Simulation summary

DFT-PBEsol predicts that BaFePdP₂ (space group F222, orthorhombic) (with the lattice vectors of BaFeNiP₂) has a calculated band gap of 0.00 eV.

DFT-HSE06 predicts that HfO₂ (hafnium oxide) (space group Pbcn, orthorhombic) has a lattice constant a of 4.874 Å, a unit cell dimension b of 5.715 Å, a c-axis lattice parameter of 5.206 Å, a density ρ of 9.642 g/cm³, a mean nearest-neighbour distance of 2.032 Å and a shortest bond length from Hf to its first coordination sphere of 2.032 Å. Experiment gives HfO2 (phase not stated) a density of 10.108 g/cm³ (X-ray diffraction).

DFT-PBEsol predicts that Cs₂PbCrCl₆ (space group Fm3̄m, cubic) (ISPIN = 1) has an electronic density of states near the Fermi level (within about 0.4 eV) of 0.872 states/eV per atom and an energy referenced to the state obtained from a ferromagnetic (FM) initial guess of 1969 meV per Cr atom.

optB86b-vdW gives BeCd₂SSe₂ (space group Cm, monoclinic) a hole conductivity effective mass (directional harmonic mean) of 0.300 m_e.

DFT-r2SCAN gives Pt4In3Ge (space group I4/mmm) a min. optical phonon freq. at Γ (imag. as negative) of 12.16 1/cm.

DFT-r2SCAN predicts that BaAuO₂ (space group Cmmm, orthorhombic) has an E_f of -1.55 eV atom⁻¹.

PBEsol+DMFT gives Co₃Cu (space group P6̄m2, hexagonal) a largest paramagnetic-state d-shell local moment at long times of 0.773 μ_B, a max. instantaneous d moment of 1.603 μ_B and a quasiparticle mass renormalisation of 2.144.

DFT-HSE06 predicts that Zr₂Mo₂CN₃ (space group Imm2, orthorhombic) (remark: doubtful: it includes the strain energy of another functional's geometry) has an E_f of -0.72 eV atom⁻¹.